LDA run on AlGa₃In₂N₆ (P31m) finished: hole mass (harmonic mean over directions) = 0.395 m_e
GGA-PBEsol run on ordered Zr₀.₅Ti₀.₅S₃, 2D form, +4.5% biaxial strain in its plane finished: energy relative to the unstrained cell = 30.30 meV/atom, mean in-plane stress, positive in tension = 4.819 N/m